## hexagonal Nb in P63/mmc, substitutional vanadium dopant (16-fold site), substitution level 1/36
DFT-HSE06 results
ΔE_sub: 1.24 eV

## Ag2ZnI4 in Pmn21, Bi substituting for Zn, 1 in 4
DFT-PBEsol results
total magnetic moment per cell: 1 μ_B
maximum local spin moment: 0.352 μ_B

## NdBi2O4I in P4/mmm
DFT-PBEsol results
mean density of states in a window of roughly ±0.4 eV centred on E_F: 0.603 states/eV per atom
spin polarisation in the vicinity of the Fermi level: 97.93 %
maximum local spin moment: 2.800 μ_B

## triclinic Al3In3PAs5 in P1
DFT-HSE06 results
V/N: 25.0 Å^3/atom

## monoclinic InGa5AlSb7 in Cm, neutral Al(i) center, 42-atom supercell, elemental reference states
PET-OMat-S (machine-learned potential) results
E_f: 1.10 eV

## TbB12 in Fm-3m
PBEsol+SOC results
mean density of states in a window of roughly ±0.4 eV centred on E_F: 0.386 states/eV per atom
maximum local spin moment: 5.710 μ_B
largest magnitude of the atomic orbital moment μ_L: 1.243 μ_B

## L12 Ni3Fe, Ta(Fe) center, substitution level 1/8
DFT-HSE06 results
remark: doubtful: the cells may be in different spin or electronic states, so their differences needn't come from the stated change
mean density of states in a window of roughly ±0.4 eV centred on E_F: 0.200 states/eV per atom
spin polarisation in the vicinity of the Fermi level: -2.19 %
total magnetic moment per cell: 37.95 μ_B

## monoclinic HgIn4Sb4Se in Cm
DFT-HSE06 results
calculated band gap: 0.17 eV

## Pb3Zn2S2Te3 in Cm, neutral Te vacancy (site 2 of 3), 30-atom cell
DFT-HSE06 results
calculated largest gap near E_F: 0.761 eV
calculated energy gap between occupied and unoccupied states: 0.761 eV

## monoclinic Gd2Ge2O7 in C2/m, S(O) center (site 3 of 3), substitution level 1/21
DFT-PBEsol results
lattice parameter a: 7.141 Å
cell length b: 9.399 Å
cell length c: 4.930 Å
d_avg (doped site to nearest atom): 2.171 Å
ΔV_atom/V_atom: 1.690 %

## BaCa2Mg2In2 in R-3m, Ge substituting for In, 1 in 8
DFT-r2SCAN results
ΔE_sub: -0.31 eV

## monoclinic Hf3WPd4Si4 in Pm
DFT-HSE06 results
V/N: 15.5 Å^3/atom

## orthorhombic Sc2ZrNiCu2AlGa2 in Amm2
DFT-HSE06 results
V/N: 16.2 Å^3/atom

## rhombohedral Mn3N2(0001) surface in R-3c, thickness t = 9.1 Å
DFT (LDA) results
mean density of states in a window of roughly ±0.2 eV centred on E_F: 0.785 states/eV per atom
spin polarisation in the vicinity of the Fermi level: 8.72 %
maximum local spin moment: 2.394 μ_B

## InGa3PSb3 in Amm2, Bi substituting for Sb (next to 3 Ga and 1 In), 1 in 12
DFT-r2SCAN results
lattice parameter a: 4.311 Å
cell length b: 8.580 Å
cell length c: 12.18 Å
mean dopant–neighbour distance over the 4 closest atoms: 2.734 Å
ΔV_atom/V_atom: 0.614 %

## triclinic Ba2IrBiO6 in P-1
rev-vdW-DF2 results
net magnetic moment μ: 0.20 Bohr magnetons per atom

## tetragonal Ta8Nb(110) surface in I4/mmm, thickness t = 13.9 Å
DFT-r2SCAN results
work function: 4.82 eV

## orthorhombic Ga5NAs4 in Imm2, neutral V(Ga) center (next to 1 N), 30-atom supercell, elemental reference states
DFT-r2SCAN results
E_f: 3.49 eV

## In3GaSb4 in P-4m2
DFT (LDA) results
calculated energy gap between occupied and unoccupied states: 0.000 eV

## Cs5HF4 in I4/m, (110) surface, 13.4 Å film
r²SCAN+D3(BJ)-ATM+SOC results
E_vac − E_VBM: 3.23 eV

## monoclinic TiSnSe2Te2 in P2/m, two-dimensional (2D) nanosheet, 1L
rVV10 results
cleavage energy: 0.44 J m⁻²

## monoclinic K2Ti2O5(010) surface in C2/m, thickness t = 3.8 Å
DFT-HSE06 results
CBM depth below vacuum: 0.77 eV

## monoclinic Ca6Au5Cu in C2/m
SCAN+rVV10 results
mean density of states in a window of roughly ±0.4 eV centred on E_F: 0.622 states/eV per atom

## tetragonal Y3ScPt12 in P4/mmm, Ca(Y) center (site 2 of 2), substitution level 1/6
MACE-MPA-0 (machine-learned potential) results
ΔE_sub: 1.61 eV

## tetragonal NaCuC2(110) surface in P4/mmm, thickness t = 13.1 Å
r²SCAN+rVV10 results
CBM depth below vacuum: 3.94 eV

## trigonal Sr6Pt2Au(11-20) surface in P-31m, thickness t = 11.1 Å
DFT-r2SCAN results
work function: 2.61 eV

## orthorhombic Cd3S2Se(010) surface in Fdd2, thickness t = 12.5 Å
DFT-HSE06 results
CBM depth below vacuum: 4.18 eV

## trigonal ordered Cd0.625Hg0.375S in P3m1, Te(S) center (site 3 of 8), substitution level 1/24
DFT-r2SCAN results
lattice parameter a: 4.199 Å
cell length c: 27.33 Å
mean dopant–neighbour distance over the 4 closest atoms: 2.784 Å
ΔV_atom/V_atom: 1.341 %

## trigonal Hf3NbC2Si2 in P3m1, neutral Nb(Hf) center (site 1 of 3), 32-atom supercell, elemental reference states
DFT (LDA) results
remark: doubtful: it includes the strain energy of another functional's geometry
E_f: 0.52 eV

## orthorhombic IrNi5Zn6(010) surface in Cmmm, thickness t = 6.1 Å
DFT-PBEsol results
work function: 4.82 eV

## cubic TiCu5 in F-43m
r²SCAN+rVV10 results
ΔE_f: -0.02 eV atom⁻¹

## AuBiO2, (001)-oriented film, thickness t ≈ 12 Å (ordered-cell indices)
MGGAC results
CBM depth below vacuum: 3.25 eV